r²SCAN+rVV10 gives the reaction [C6H6N]* + SiH3(NSi2H6) → NSi2H6* + [C6H6N]SiH3* at a full inhibitor layer of aniline (bound by aniline → C6H6N* + ½ H2; 4.5 per nm²), less one molecule per cell, on clean TiN(100) (1.78 nm² supercell) (remark: an unconfirmed saddle) a shorter of the two reacting Si-N distances at the TS of 1.99 Å, a larger reactive Si-N separation at the transition state of 2.08 Å and a reacting N–Ti bond distance at the saddle point of 2.14 Å.